At the G₀W₀@r2SCAN level, Zn$_{4}$CdSe$_{4}$S [Imm2] shows a calculated E$_{g}$^QP (G₀W₀) of 2.61 eV.